Simulation summary

MgLi2SiSe4 [I-42m] by DFT-PBEsol → heat of formation -0.95 eV/atom
Y5TiN6 [C2/m, monoclinic] by DFT-r2SCAN → heat of formation -1.89 eV/atom
MnFe4Ni5 [P4/m] by r²SCAN+rVV10 (remark: doubtful: it includes the strain energy of another functional's geometry) → heat of formation -0.12 eV/atom
Zr3TiSe2Te6 [P2/m, monoclinic] by r²SCAN+D3(BJ) → heat of formation -1.11 eV/atom
ε-Fe5Al8 by DFT-PBEsol → heat of formation -0.29 eV/atom
KLi2AsBr6 [R-3] by DFT-r2SCAN (remark: doubtful: it includes the strain energy of another functional's geometry) → heat of formation -1.39 eV/atom
InGa3Al2N4P2 [C2, monoclinic] by mBEEF (remark: doubtful: it includes the strain energy of another functional's geometry) → heat of formation -0.47 eV/atom
Zr2TeSe [Amm2, orthorhombic] by PET-OMat-S (machine-learned potential) → heat of formation -1.03 eV/atom
Al2InSi3C3N3 [P31m, trigonal] by DFT-PBEsol → heat of formation -0.63 eV/atom
MnCo6P4 [P-6m2, hexagonal] by DFT-HSE06 (remark: doubtful: it includes the strain energy of another functional's geometry) → heat of formation -0.43 eV/atom
La2PdAl6 [P-3m1, trigonal] by DFT (LDA) (remark: doubtful: it includes the strain energy of another functional's geometry) → heat of formation -0.53 eV/atom
MoVSeTe3 [C2/m, monoclinic] by DFT-HSE06 (remark: doubtful: it includes the strain energy of another functional's geometry) → heat of formation -0.38 eV/atom
magnesium orthostannate [Cmc2_1, orthorhombic] by TPSS (remark: doubtful: it includes the strain energy of another functional's geometry) → heat of formation -2.32 eV/atom
V5Re6Si [Cmmm, orthorhombic] by PET-MAD-S 1.6 (machine-learned potential) → heat of formation -0.40 eV/atom
Y4RhAl [F-43m, cubic] by optB88-vdW (remark: doubtful: it includes the strain energy of another functional's geometry) → heat of formation -0.54 eV/atom
Ta2Ru5As [Pbam, orthorhombic] by PET-MAD-S 1.6 (machine-learned potential) → heat of formation -0.38 eV/atom
scandium(III) sulfide [C2/c, monoclinic] by DFT-r2SCAN → heat of formation -2.21 eV/atom [experimental value: Sc2S3 (Fddd): formation enthalpy -1171.5 kJ/mol (298 K)]
Ti4FePd3 [P4/mmm, tetragonal] by DFT-HSE06 (remark: doubtful: it includes the strain energy of another functional's geometry) → heat of formation -0.41 eV/atom
Ta2Nb4MoC7 [R-3m, rhombohedral] by r²SCAN+D3(BJ) (remark: doubtful: it includes the strain energy of another functional's geometry) → heat of formation -0.61 eV/atom
CaScPt2Ga2 [P-3m1] by DFT-PBEsol → heat of formation -0.97 eV/atom
Na4La2TcReN8 [C2] by PET-OMat-S (machine-learned potential) → heat of formation -0.62 eV/atom
Sr2Zr2Sb2OF2 [I4/mmm, tetragonal] by DFT-r2SCAN → heat of formation -2.53 eV/atom
Ga3Al2P2Sb3 [R3m, rhombohedral] by DFT-r2SCAN → heat of formation -0.32 eV/atom
Ga2Al2S2TeSe3 [P1] by DFT-r2SCAN → heat of formation -0.84 eV/atom